{"compound": "oxygen substituted for nitrogen at the (11-21) twin boundary in WC-structured TaN", "system": "one solute per 0.66 nm² of boundary area", "method": "DFT-PBEsol", "remark": "not checked against measurements", "Rice-Wang strengthening energy per solute atom (positive = strengthening, negative = embrittling), solute in its most stable site on either fracture surface [eV]": -1.68}
{"compound": "low quartz (SiO2)", "system": "N dopant on an O site next to a Ga dopant on a Si site, charge +1, spin 1/2, about C1 symmetry, nucleus: Ga with 3 O at 1.74 to 2.06 Å and 1 N at 1.95 Å, part of the defect, 1.95 Å from the atom with the most spin", "method": "DFT-HSE06", "remark": "the isotropic part lacks core polarization", "smallest-magnitude principal value of the ⁶⁹Ga hyperfine tensor [MHz]": -93.6, "intermediate-magnitude principal value of the ⁶⁹Ga hyperfine tensor [MHz]": -97.8, "⁶⁹Ga principal hyperfine coupling constant (largest in magnitude) [MHz]": -104}
{"compound": "the gas-phase dissociation CF3OCHF2 → CF3OCHF + F", "system": "parent molecule: difluoromethyl trifluoromethyl ether", "method": "CCSD(T)//ωB97X-D3(BJ)", "remark": "not checked against measurements", "bond dissociation energy (BDE) at 0 K [eV]": 5.28}
{"compound": "NH2/NH-terminated amorphous Si3N4 (4.3 NH2/nm², 4.3 NH/nm²)", "system": "H2 adsorbed on a full inhibitor layer of benzenethiol (bound by PhSH + NH2* → C6H5S* + NH3; 3.4 per nm²), slab cell with a surface area of 1.16 nm²", "method": "HSE06-D3(BJ)//r2SCAN+rVV10", "remark": "r2SCAN+rVV10 missed its lab check on layers' densities and losses; one patch of a glass that a learned potential made; the slab has a lower form", "molecular adsorption energy (negative if bound) [eV]": -0.08}
{"compound": "hydroxylated monoclinic HfO2 (-111) facet with 2.3 terminal OH and 2.3 μ-OH groups per nm²", "system": "O atom (in C4H13HfN2O; bonded to H and Hf) of the adsorbed product of the step O-Hf(NMe2)3* + H2O → O-Hf(NMe2)2(OH)* + HNMe2 (earlier: Hf(NMe2)4 binds at O-H and loses NMe2 as HNMe2), surface coverage 0.76 nm⁻²", "method": "r2SCAN+rVV10", "remark": "the product may have lower forms", "oxygen–hydrogen bond length [Å]": 0.95, "oxygen–hafnium bond length [Å]": 1.94, "z − z(top heavy atom of the adsorbate-free surface) [Å]": 2.7}
{"compound": "a-InGaZnO (In:Ga:Zn = 1:3:2)", "system": "In atom (bonded to 6 O; 2.79 Å from the defect) at interstitial H (charge +1; as a hydroxyl; nearest metals Zn at 2.4 Å, In at 2.5 Å, In at 2.8 Å, Ga at 2.9 Å and Zn at 2.9 Å)", "method": "DFT-r2SCAN", "remark": "such values missed their lab check, which had only other elements; a learned potential made the glass", "quadrupole coupling constant C_Q of ¹¹⁵In [MHz]": -87, "quadrupolar asymmetry": 0.81}
{"compound": "reaction Ru(C2H5)Cp(CO)2* → Ru(cyclo[CCHCHCHCH])(C2H5)(CO)2* + H* on Ru(10-11)", "method": "harmonic transition-state theory on RPBE//rev-vdW-DF2", "log10(k1/s⁻¹), forward step, T = 200 °C": 8.9, "log10(k1/s⁻¹), forward step, T = 300 °C": 9.5, "log10(k1/s⁻¹), forward step, T = 400 °C": 10.0, "log10 of the probability of reaction per surface impingement from the gas at 300 °C": -4.2}
{"compound": "dissociative ionization of gaseous AlF3(CO) to AlF3⁺ + CO + 2e⁻ by electron impact", "method": "B2GP-PLYP-D3(BJ)//ωB97X-D3(BJ)", "remark": "not checked against measurements", "0 K thermochemical threshold energy [eV]": 15.00}
{"compound": "the gas-phase reaction Hf(NH2)(NMe2)3 → Hf(NH2)(NMe2)2 + NMe2", "method": "r2SCAN-D4//PBE0-D3(BJ)", "remark": "not checked against measurements", "DH_298 (bond dissociation enthalpy) [kJ mol⁻¹]": 359.5}
{"compound": "a-InGaZnO4 with interstitial H", "system": "charge -1, with H bonded to In at 1.90 Å, Zn at 2.12 Å, Ga at 2.14 Å, and 2.50 Å from the nearest O", "method": "DFT-r2SCAN", "remark": "a learned potential made the glass; this method's wavenumbers just missed their lab check", "wavenumber of the stiffest harmonic H mode [1/cm]": 1284, "Bader charge of H [e]": -0.50}
{"compound": "NiSi", "space_group": "#62", "system": "Zn dopant on a Si site", "method": "RPBE", "remark": "not checked against measurements", "ΔEf relative to the most stable Zn site (Ni-rich limit set by E_f = 0 for a native defect) [eV]": 0.00, "ΔEf relative to the most stable Zn site (Si-rich limit set by E_f = 0 for a native defect) [eV]": 0.96, "E_f − E_f,min for Zn sites at mid-range chemical potentials [eV]": 0.00}
{"compound": "clean Al(111)", "system": "C atom (bonded to 2 H, O and C) of intact adsorbed EtOH, surface coverage 0.91 nm⁻²", "method": "r2SCAN ΔSCF on r2SCAN+rVV10 geometries", "remark": "its lab check passed, but had no case like this; the hole is probably overscreened in this small cell", "C 1s XPS peak position on a Fermi-referenced binding-energy scale calibrated with one measured line [eV]": 287.41}
{"compound": "anatase TiO2", "system": "As interstitial defect", "method": "r2SCAN with HSE06 band edges", "remark": "a lower state may be missing; a charge may not be stable; a further charge may be stable", "most positive thermodynamically stable charge state [e]": 5}
{"compound": "gas-phase reaction MoCl5 → MoCl4 + Cl", "method": "ωB97M(2)//PBE0-D3(BJ)", "ΔH_rxn at 298 K [kJ mol⁻¹]": 185.4}
{"compound": "the gas-phase dissociative ionization e⁻ + GeHBr3 → GeHBr2 + Br⁺ + 2 e⁻", "method": "PBE0-D3(BJ)//ωB97X-D3(BJ)", "remark": "not checked against measurements", "0 K thermochemical threshold energy [eV]": 15.00}
{"compound": "lutetium-doped ZrO2, antipolar orthorhombic phase (Pbca), 6.25% of cation sites doped, 1.56% of oxygen sites vacant as compensation", "system": "relaxed lattice parameters and positions (zero stress), one Zr30Lu2O63 SQS, no configurational averaging", "method": "HSE06 on r2SCAN+rVV10 geometries", "remark": "not checked against measurements", "top of the occupied states relative to that of the polar Pca2_1 phase, anion-aligned [eV]": -0.10, "conduction band minimum relative to that of the polar Pca21 phase (aligned at the anions) [eV]": -0.03}
{"compound": "Ga on Ta's site in amorphous Ta36Si14N50", "system": "mean over sites", "method": "PBEsol on r2SCAN geometries", "remark": "not checked against measurements; a learned potential made the glass; only 1 site gave a value; sites were chosen for an easy hop of the host's atom", "dopant–vacancy pair binding energy, adjacent Ta vacancy, positive if attractive [eV]": -0.26, "barrier to jump into a neighbouring Ta vacancy [eV]": 0.43, "vacancy-assisted diffusion activation energy measured from the Ta self-diffusion value (difference of migration barriers, less the binding to the vacancy) [eV]": -0.31}
{"compound": "stumpflite (PtSb)", "system": "at the r2SCAN equilibrium geometry", "method": "r2SCAN + Boltzmann transport with a constant mean free path", "remark": "this method missed its lab check", "ordinary low-field Hall coefficient RH for B ∥ a at 295 K (negative for electrons) [×10⁻¹⁰ m³/C]": -1.10, "ordinary Hall coefficient R0 in the low-field limit (T = 295 K, H ∥ c, negative for electrons) [×10⁻¹⁰ m³/C]": -2.32, "direction-averaged initial slope dρ_H/dB of the ordinary Hall resistivity at 295 K (negative if electron-like) [×10⁻¹⁰ m³/C]": -1.51}
{"compound": "single Pt adatom on clean AlN(10-10)", "method": "rev-vdW-DF2", "remark": "the same calculation in r2SCAN+rVV10 missed its lab check on barriers", "ΔE_hop, easy direction [eV]": 0.723, "adatom migration barrier for hopping in the second most favourable direction [eV]": 1.449}
{"compound": "substitutional defect (O2)_N in an unsupported h-BN monolayer", "method": "DFT-HSE06", "remark": "the conduction band edge is a weakly bound state; such values missed their lab check", "E_CBM - E(0/+) [eV]": 5.29, "E_CBM - E(-/0) [eV]": 3.30}
{"compound": "N on O's site in amorphous In-Zn oxide (In:Zn = 5:1)", "system": "at an O site originally bonded to In at 2.04 Å, In at 2.11 Å, In at 2.15 Å", "method": "DD-PBE0", "remark": "a learned potential made the glass; not checked against measurements, and a related check on crystals missed; a single hole may be bound too weakly; one site in one model", "E_CBM - E(0/+) [eV]": 1.21, "E_CBM - E(-/0) [eV]": 0.51, "E(0/+) - E_VBM [eV]": 1.17, "E(-/0) - E_VBM [eV]": 1.87}
{"compound": "a-InGaZnO (In:Ga:Zn = 3:1:1)", "system": "10 O atoms (those within 4 Å of the defect) at interstitial H (charge -1; as H on metal; nearest metals Zn at 1.7 Å, In at 1.9 Å, Zn at 2.3 Å, In at 2.7 Å and In at 3.3 Å)", "method": "DFT-r2SCAN", "remark": "not checked against measurements; a learned potential made the glass; usually not the lowest form at this charge; includes a lasting rearrangement of the glass; without the cell's charged background, about 0.2 eV higher per unit of positive charge", "initial-state contribution to the mean oxygen 1s binding-energy shift from the same atoms in the absence of the defect [eV]": -0.14}
{"compound": "Si(111) with top-site H termination (one H per top Si atom) and 2.6 Cl per nm² substituted for H", "system": "A = 1.15 nm² per surface cell", "method": "r2SCAN+rVV10", "remark": "this method missed its lab check on level shifts", "vacuum-referenced valence-band maximum (VBM) of the slab [eV]": -5.48, "conduction band minimum of the slab relative to vacuum [eV]": -4.20}
{"compound": "clean Mo(110)", "system": "reaction MoOCl4 → MoOCl3* + Cl* at a full inhibitor layer of butylphosphonic acid (bound by BuPO3H2 → PC4H10O3* + ½ H2; 5.9 per nm²), less one molecule per cell,, A = 1.54 nm², P = 10 Pa", "method": "transition-state theory on optB88-vdW//r2SCAN+rVV10", "remark": "not checked against measurements; a product has no bond to the surface, and might desorb; each molecule is taken to wait as the bound ion; from a constrained structure, not a true saddle; the adsorbed precursor is ionized, so this holds only at about one per cell; the inhibitors move aside, over an unknown barrier; the product can fall back, so it assumes a further step that takes 1 s; the reference layer relaxed to a lower form; the top may be a constrained point on the way into the layer; with estimated vibrations", "log10(r_net / s⁻¹) per site at 250 °C, competing reactions neglected": -6.0, "log10(r_net / s⁻¹) per site at 400 °C, competing reactions neglected": -4.4, "log10(r_net / s⁻¹) per site at 550 °C, competing reactions neglected": -3.8}
{"compound": "short-circuited Cr(001)/BaTiO3(001)/Cr(001) capacitor with a tetragonal P4mm film", "system": "16 cation planes thick, ending in TiO2 below and BaO above, bcc Cr strained to fit the film, single domain, polarized away from the top interface, reached by spontaneous reversal from the opposite polarity", "method": "PBEsol on r2SCAN+rVV10 geometries", "remark": "the same calculation in HSE06 missed its lab check; carriers spilled into the film in r2SCAN+rVV10, so barriers and fields reflect a pinned band edge, not the interface", "Φn (P pointing away from the interface) [eV]": -0.52, "conduction-band offset from the electrode Fermi level (P toward the interface) [eV]": 0.01, "hole barrier height for polarization directed away from the interface [eV]": 2.35, "EF − EV at the interface that the polarisation points towards [eV]": 1.82}
{"compound": "hexagonal La2O3", "space_group": "#164", "system": "Zn dopant on a La site, net magnetization 3 μB (q = +2), 2 μB (q = +1)", "method": "DFT-r2SCAN", "remark": "the same atoms are lower as another defect; the spin is unsure; one charge would lose its carrier to a band; such values missed their lab check", "reorganization energy in charge state +1, from the optimized geometry of charge state +2 [eV]": 0.71}
{"compound": "WO(C2H4)Cl3 on W(110)", "method": "RPBE//rev-vdW-DF2", "remark": "the same calculation in rev-vdW-DF2 missed its lab check; a bond is so stretched that an adsorbate may be little more than its pieces; some starts fell apart, so it may be short-lived", "reaction energy of formation from solid tungsten and the gases CH4, HCl, H2O and H2 [eV]": -1.09}
{"compound": "non-crystalline In-Ga oxide of metal composition In:Ga = 1:2", "system": "hydroxyl's H at interstitial H (charge -1; with two electrons trapped on metals)", "method": "DFT-r2SCAN", "remark": "such values missed their lab check, which had only other elements; a learned potential made the glass; some sites may ionize in a larger cell; most sites include a lasting rearrangement of the glass; most sites are probably less stable than at charge +1", "unsigned quadrupolar coupling C_Q of the ²H nucleus, average of 8 sites [MHz]": 0.259, "unsigned quadrupolar coupling C_Q of the ²H nucleus, lowest value among 8 sites [MHz]": 0.219, "highest absolute value of C_Q(²H) across 8 sites [MHz]": 0.293, "1σ variation over 8 sites in the unsigned ²H NMR quadrupolar coupling C_Q [MHz]": 0.024}
{"compound": "clean Pt(111)", "system": "one impact of a neutral 14.3 eV Xe atom, incidence angle 45° from the surface normal, impact parameters 1.63 and 1.95 Å to two top-layer Pt atoms, slab at 0 K, at peak force on the projectile", "method": "r2SCAN+rVV10 on r2SCAN geometries", "remark": "not checked against measurements; one trajectory, not a mean", "potential energy change ΔE_pot from the resting slab and far-off projectile [eV]": 4.64}
{"compound": "CHCHCCO on Ir(111)", "method": "RPBE//rev-vdW-DF2", "remark": "the same calculation in rev-vdW-DF2 missed its lab check", "formation energy taking CH4(g), H2O(g) and H2(g) as reference states [eV]": 5.93}
{"compound": "Cu–Ir pair (neutral atoms, isolated)", "system": "lowest state found, repulsive part of V(R), classical collision of moving Cu with stationary Ir, lab-frame projectile energy", "method": "scalar-relativistic r2SCAN", "remark": "not checked against measurements", "nuclear stopping cross section at 133 eV [eV Å²]": 211, "nuclear stopping cross section at 399 eV [eV Å²]": 415, "nuclear stopping cross section at 1331 eV [eV Å²]": 802, "nuclear stopping cross section at 3992 eV [eV Å²]": 1360}
{"compound": "the gas-phase reaction CH3CH(CH3)NCHCHNH → CH3CHNCHCHNH + CH3", "method": "ωB97M(2)//PBE0-D3(BJ)", "ΔH_rxn at 298 K [kJ mol⁻¹]": 309.5}